First-principles data

LDA run on GaY2Ag intermetallic (space group No. 225) finished: volume = 22 Å³ per atom
r²SCAN+SOC run on WZnAl2 (space group Fmmm) finished: volume = 15 Å³ per atom
r2SCAN run on strontium copper oxide SrCu2O2 (space group No. 141), -1.6% uniaxial deformation along [110] finished: volume = 15 Å³ per atom
r²SCAN+SOC run on TaHf3C4 (space group Pm-3m) finished: volume = 12 Å³ per atom
HISS run on Ba2SeH2 (space group No. 139), under biaxial strain of +1% in the (100) plane finished: volume = 24 Å³ per atom
PBEsol run on cadmium boride CdB (space group No. 166) finished: volume = 13 Å³ per atom
HISS+SOC run on calcium copper selenide CaCu2Se2 (space group No. 164) finished: volume = 20 Å³ per atom
r2SCAN run on AgCdScSe3 (space group Cm) finished: volume = 28 Å³ per atom